DFT results

| Compound | Space group | System | Method | Remark | Result |
|---|---|---|---|---|---|
| K2TaSBr5 | I4mm | - | hybrid DFT (HSE06) | - | formation energy -1.45 eV/atom |
| AgAl2S4 | P-42m | - | hybrid DFT (HSE06) | - | bulk modulus 42 GPa |
| Fe2CoNiB4 | Cm | - | DFT (r2SCAN) | doubtful | density ρ 7.218 g cm⁻³; ⟨dNN⟩ 1.953 Å |
| Sc3BiN | Pm-3m | on the lattice of Sc3InN | MS2 | - | computed band gap 0.00 eV |